[harmonic transition-state theory on RPBE//rev-vdW-DF2] cyclo[CH(O)CHCHCHCHCH](ad) → C6H6(ad) + O(ad) on iridium (111): log10 of the forward rate constant in s⁻¹ at 200 °C = -1.0, log10 of the forward rate constant in s⁻¹ at 300 °C = 1.5, log10 of the forward rate constant in s⁻¹ at 400 °C = 3.3, log10 of the reverse rate constant in s⁻¹ at 300 °C, per site at unit coverages = -2.8